First-principles data

Q: What does rev-vdW-DF2 give for AlH2(Me-amd) adsorbed on Al-terminated NiAl(100) (Me-amd: N,N'-dimethylacetamidinate)?
A: The shortest aluminum-aluminum bond from adsorbate to surface is 2.63 angstrom, the closest N(ads)–Al(surf) contact is 1.99 angstrom, the closest C(ads)–Al(surf) contact is 2.12 angstrom, the closest H(ads)–Al(surf) contact is 1.71 angstrom, the Al–N bond distance in the adsorbate is 2.01 angstrom and the d_max(C-N) within the adsorbate is 1.54 angstrom.

Q: What does rev-vdW-DF2 give for Al(iPr-amd)(C2H5) adsorbed on Al-terminated Ni2Al3(10-11) (iPr-amd: N,N'-diisopropylacetamidinate)?
A: The shortest aluminum-aluminum bond from adsorbate to surface is 2.54 angstrom, the closest C(ads)–Al(surf) contact is 2.07 angstrom, the closest N(ads)–Al(surf) contact is 2.03 angstrom, the d_max(Al-C) within the adsorbate is 2.52 angstrom, the length of the longest C-C bond within the adsorbed species is 1.54 angstrom and the Al–N bond distance in the adsorbate is 1.98 angstrom.